Computed values

monoclinic copper indium gallium selenide (Cu3In2GaSe6) in C2, #5 | r2SCAN+rVV10 | magnetic moment: 0.00 μB per atom
hexagonal intermetallic PdSn in P6_3/mmc, #194 | r2SCAN | magnetic moment: 0.00 μB per atom
Ag2Ga2TeSe3 in C2 | r2SCAN+rVV10 | magnetic moment: 0.00 μB per atom
ScNbC2 in R-3m | r2SCAN | magnetic moment: 0.00 μB per atom
orthorhombic LaNaO4Si in Pnma, #62 | r2SCAN | magnetic moment: 0.00 μB per atom
tetragonal tungsten boride (W3B2) in I4_1/amd, #141 | r2SCAN | magnetic moment: 0.00 μB per atom
monoclinic INaO8Te2 in C2/c, #15 | r2SCAN | magnetic moment: 0.00 μB per atom
tetragonal copper beryllium tin sulfide (Cu2BeSnS4) in I-4, #82 | HSE06 | magnetic moment: 0.00 μB per atom
orthorhombic lanthanum platinum silicide (La3PtSi2) in Pnma, #62 | r2SCAN (remark: the magnetic order is undecided) | magnetic moment: 0.14 μB per atom
monoclinic lanthanum tungsten oxide (La2W3O12) in C2/c, #15 | HSE06 | magnetic moment: 0.00 μB per atom
tetragonal thallium neodymium telluride (TlNdTe4) in P4/nbm, #125 | r2SCAN+rVV10 (remark: 4f moments left out) | magnetic moment: 0.00 μB per atom
CsLaCdTe3 in Cmcm | r2SCAN+rVV10 | magnetic moment: 0.00 μB per atom
tetragonal Ag2MgSe4Si in I-4, #82 | r2SCAN+rVV10 | magnetic moment: 0.00 μB per atom
trigonal ordered Ge0.75Si0.25O2 in P3_221, #154 | r2SCANh | magnetic moment: 0.00 μB per atom
Ta6Mo5Ir in Immm | r2SCAN | magnetic moment: 0.00 μB per atom
Y4As3 in R-3m | r2SCAN | magnetic moment: 0.00 μB per atom
orthorhombic Cr2GeO8Te in Cmmm, #65 | r2SCAN+U | magnetic moment: 0.00 μB per atom
Tb2PtAl6Si4 in R-3m | r2SCAN (remark: 4f moments left out) | magnetic moment: 0.00 μB per atom
monoclinic O12P2SSn2 in Cc, #9 | r2SCANh | magnetic moment: 0.00 μB per atom
InAlO3 in R-3 | r2SCAN | magnetic moment: 0.00 μB per atom
monoclinic lithium iron oxide (Li5Fe7O12) in C2, #5 | r2SCAN+U | magnetic moment: 0.00 μB per atom
AgZn2BO4 in I-42m | r2SCAN | magnetic moment: 0.00 μB per atom
tetragonal cadmium beryllium telluride (CdBeTe2) in I-42d, #122 | HSE06 | magnetic moment: 0.00 μB per atom
triclinic radium titanium oxide (RaTi6O13) in P-1, #2 | r2SCANh | magnetic moment: 0.00 μB per atom
triclinic strontium gallium oxide (Sr3Ga4O9) in P-1, #2 | r2SCAN0 | magnetic moment: 0.00 μB per atom
triclinic Ge3O12Sc4 in P-1, #2 | r2SCAN | magnetic moment: 0.00 μB per atom
B2 ScRu in Pm-3m | revTPSS | magnetic moment: 0.00 μB per atom
tetragonal potassium barium oxide (KBa4O5) in I4/m, #87 | r2SCAN+rVV10 (remark: the magnetic order is undecided) | magnetic moment: 0.10 μB per atom
trigonal Bi2Pb2SSe4 in P-3m1, #164 | HSE06+D3 | magnetic moment: 0.00 μB per atom
IrGeAs in Pmn21 | r2SCAN+rVV10 | magnetic moment: 0.00 μB per atom
Ti7TaC8 in Fm-3m | r2SCAN | magnetic moment: 0.00 μB per atom
orthorhombic Ag2Br2Cl2Zn in Pmn2_1, #31 | r2SCAN+rVV10 | magnetic moment: 0.00 μB per atom